DFT results

We ran r2SCAN+rVV10//rev-vdW-DF2 on Rh(C2H4)2(acac) adsorbed on Rh(111) precovered with 6.4 CH3 per nm² (1.57 nm² cell, acac: acetylacetonate) (remark: the same calculation in rev-vdW-DF2 missed its lab check on clean surfaces; the slab's lower magnetic state isn't used) and found that its surface binding energy of the adsorbate, Eb (negative if bound) is -1.04 eV.

When interstitial H near the interface of HfO2 on Ga-terminated GaAs(001) (4.4 Å into the amorphous HfO2 from interface 2, the lower cation-terminated (001) face of GaAs against HfO2, bonded to 1 O at charge +1, bonded to 2 Hf at charge -1) is calculated with HSE06 (remark: one site in one model; one charge is only metastable; includes a wider rearrangement of the stack; this method missed its lab check; includes rebonding), the configuration-coordinate difference ΔQ between the +1 and -1 charge states is 31.3 amu^½ Å.